{"formula": "a Si vacancy near the interface of SiO2 on Si0.5Ge0.5(001) strained to Si", "case": "7.9 Å into the Si0.5Ge0.5 from interface 1, at a site bonded to 2 Ge + 2 Si", "xc": "TASK", "remark": "one site in one model; the same calculation in HSE06 missed its lab check", "transition level above valence band of Si0.5Ge0.5 (0/-1) [eV]": 0.16, "transition level above valence band of Si0.5Ge0.5 (-1/-2) [eV]": 0.37}